DFT results

1. zinc-blende GeSi (space group F-43m), Ba atom occupying a Si lattice site, with the pure elements as reservoirs: HSE06 hybrid DFT (remark: not converged with the cell's size; not checked against measurements) defect formation energy at mid-gap 2.97 eV, defect charge state q (E_F at midgap) 0.00 e, E_f(q = 0, E_F = E_VBM) 2.97 eV, E_f(q = -1, E_F = E_VBM) 3.71 eV, E_f(q = -2, E_F = E_VBM) 4.66 eV
2. ZrO2 (space group P42/nmc), H on O's site, with the pure elements as reservoirs: r²SCAN with HSE06 band edges (remark: not checked against measurements) defect formation energy at mid-gap 2.72 eV, defect charge state q (E_F at midgap) 3 e
3. B-Ta2O5 (space group C2/c), W on Ta's site, with the pure elements as reservoirs: r²SCAN with HSE06 band edges (remark: not checked against measurements) defect formation energy at mid-gap 2.22 eV, defect charge state q (E_F at midgap) 1 e
4. cubic aluminum antimonide, Ga atom occupying an Al lattice site, with the pure elements as reservoirs: HSE06 hybrid DFT (remark: not checked against measurements) defect formation energy at mid-gap 0.08 eV, defect charge state q (E_F at midgap) 0.00 e, E_f(q = 0, E_F = E_VBM) 0.08 eV
5. ceria (CeO2) (space group Fm-3m), interstitial C, with the pure elements as reservoirs: rev-vdW-DF2 with HSE06 band edges (remark: a lower state may be missing; not checked against measurements) defect formation energy at mid-gap 1.71 eV, defect charge state q (E_F at midgap) 4 e
6. tetragonal BaTiO3 (space group P4mm), Si on Ba's site, with the pure elements as reservoirs: HSE06 hybrid DFT (remark: the perfect host is probably unstable at 0 K; not checked against measurements) defect formation energy at mid-gap 1.63 eV, defect charge state q (E_F at midgap) 2 e, E_f(q = +2, E_F = E_VBM) -1.74 eV, E_f(q = +1, E_F = E_VBM) 1.29 eV, E_f(q = 0, E_F = E_VBM) 4.60 eV
7. rhombohedral molybdenum disulfide, O interstitial, with the pure elements as reservoirs: r²SCAN+rVV10 with HSE06 band edges (remark: a lower state may be missing; not checked against measurements) defect formation energy at mid-gap -0.21 eV, defect charge state q (E_F at midgap) 0.00 e
8. rutile (titanium dioxide), P atom occupying an O lattice site, with the pure elements as reservoirs: r²SCAN with HSE06 band edges (remark: an unsure finite-size correction; not checked against measurements) defect formation energy at mid-gap -2.48 eV, defect charge state q (E_F at midgap) 7 e
9. alpha-SnO (space group P4/nmm), As on Sn's site, with the pure elements as reservoirs: rev-vdW-DF2 with HSE06 band edges (remark: an unsure finite-size correction; not checked against measurements) defect formation energy at mid-gap 1.55 eV, defect charge state q (E_F at midgap) 1 e
10. zinc-blende aluminum arsenide, Sc atom occupying an Al lattice site, with the pure elements as reservoirs: r²SCAN with HSE06 band edges (remark: not checked against measurements) defect formation energy at mid-gap -0.47 eV, defect charge state q (E_F at midgap) 0.00 e
11. anosovite-type tantalum(V) nitride, Ar interstitial, with the pure elements as reservoirs: HSE06 hybrid DFT (remark: a lower state may be missing; not checked against measurements) defect formation energy at mid-gap 3.90 eV, defect charge state q (E_F at midgap) 0.00 e, E_f(q = 0, E_F = E_VBM) 3.90 eV
12. rutile magnesium fluoride, W atom occupying a Mg lattice site, with the pure elements as reservoirs: HSE06 hybrid DFT (remark: a hybrid suits this metal reservoir poorly; not checked against measurements) defect formation energy at mid-gap 6.10 eV, defect charge state q (E_F at midgap) 1 e, E_f(q = +4, E_F = E_VBM) -4.49 eV, E_f(q = +3, E_F = E_VBM) -4.12 eV, E_f(q = +2, E_F = E_VBM) -2.40 eV, E_f(q = +1, E_F = E_VBM) 1.36 eV